Within DFT-PBEsol, NiBe (Pm-3m) is found to have a volume per atom of 9 Å3/atom.